formula  case  functional  remark  log10 of the W(110)/Si<sub>3</sub>N<sub>4</sub> uptake rate ratio at 250 °C  log10 of the W(110)/Si<sub>3</sub>N<sub>4</sub> uptake rate ratio at 400 °C
bare W(110) surface versus an amorphous Si<sub>3</sub>N<sub>4</sub> surface with 4.3 NH<sub>2</sub> per nm² and 4.3 NH per nm²  initial uptake of MoCl5 after the inhibitor diethyl disulfide (100 Pa; a full layer wherever it stays), precursor partial pressure 10 Pa  transition-state theory on rev-vdW-DF2//r2SCAN+rVV10 (no better than guessing on published processes)  this method missed its lab check on sticking probabilities; first steps on ideal surfaces, not a film's selectivity; one patch of a glass that a learned potential made; the slab has a lower form; this approach missed its lab check on selectivity; uptake on Si3N4 may be too high; uptake on W(110) is rough  0.0  0.5